Task: estimate the r²SCAN+D4 result for triclinic Ag3BiS3 (#2).
Answer: net magnetic moment μ 0.0 μ_B/atom

Q: What does r²SCAN+U give for rhombohedral BeCrF6 (#148)?
A: The highest magnetic moment on any atom is 1.65 Bohr magnetons, the magnetization is 0.29 T and the min(E_non-FM) − EFM is 3 meV per magnetic atom.

Q: What does PBE give for tetragonal CoMn2Ni (#123)?
A: The enthalpy of formation is 0.0 eV atom⁻¹.

Task: estimate the r²SCAN+rVV10 result for K2PdBr3F3 (Fmm2).
Answer: volume 23 Å^3/atom

Task: estimate the r2SCAN result for rhombohedral KO2Pr (#166) (remark: 4f moments left out).
Answer: net magnetic moment μ 0.0 μ_B/atom

Task: estimate the r²SCAN+rVV10 result for tetragonal CuO4Y2 (#139).
Answer: ρ 6.15 g/cc, E_hull (compound itself excluded from the hull) 187 meV per atom and cohesive energy (E_coh) 6.30 eV atom⁻¹

Task: estimate the r2SCAN result for rhombohedral AgF6Ir (#148).
Answer: ρ 6.02 g/cc, E_hull (compound itself excluded from the hull) -52 meV per atom, cohesive energy (E_coh) 3.51 eV atom⁻¹ and density of states at the Fermi level 0.46 per eV per atom

Q: What does r²SCAN+U give for Co2FeO4 (I41/amd)?
A: The enthalpy of formation is -1.4 eV atom⁻¹.

Q: What does r²SCAN+U give for orthorhombic MnO5Pb4 (#63)?
A: The volume is 26 Å^3/atom.

Task: estimate the r2SCAN result for orthorhombic CaCd4Mn2O8 (#71).
Answer: highest magnetic moment on any atom 4.29 Bohr magnetons, magnetization 0.00 T and min(E_non-FM) − EFM -1.6 meV per magnetic atom

Task: estimate the PBE result for trigonal Au3GaMg2 (#164).
Answer: ρ 11.03 g/cc, E_hull (compound itself excluded from the hull) 32 meV per atom, cohesive energy (E_coh) 2.92 eV atom⁻¹ and density of states at the Fermi level 0.29 per eV per atom

Task: estimate the PBE result for FeF3 (Pm-3m).
Answer: enthalpy of formation -2.2 eV atom⁻¹
Experimentally, FeF3 (R-3c) has a formation enthalpy of -1042 kJ/mol (298 K).